Calculated properties

Gd-substituted SrZrO3 perovskite (2 Gd replacing Sr, 1 Sr vacancy, 8-f.u. cell), lowest in energy of the configurations tested, no applied stress, space group Pm, referred to pseudocubic axes a ≤ b ≤ c by PBEsol on r2SCAN+rVV10 geometries (remark: not checked against measurements) => mean Born effective charge of Sr along a 2.43 e, mean Born effective charge of Sr along b 2.46 e, mean Born effective charge of Sr along c 2.55 e, mean Born effective charge of Gd along a 3.95 e, mean Born effective charge of Gd along b 3.63 e, mean Born effective charge of Gd along c 3.74 e
a (001) superlattice of perovskite SrTiO3 and SrHfO3, 3 and 1 cation planes in turn, stress-free, space group Pc, pseudocubic axes a ≤ b by PBEsol on r2SCAN+rVV10 geometries (remark: not checked against measurements; its symmetry isn't settled) => mean Born effective charge of Sr along a 2.53 e, mean Born effective charge of Sr along b 2.53 e, mean Born effective charge of Sr along c 2.58 e, mean Born effective charge of Ti along a 6.63 e, mean Born effective charge of Ti along b 6.63 e, mean Born effective charge of Ti along c 6.60 e